Calculated properties

Compound  System  Theory  Remark  Energy with respect to 0.75 BaTiO3 + 0.25 NdAlO3 in their perovskite phases [meV per formula unit]
perovskite BaTiO3:Nd,Al (2 Nd_Ba + 2 Al_Ti per 8 f.u.)  single SQS, relaxed to zero stress  DFT-LDA  not checked against measurements  158.1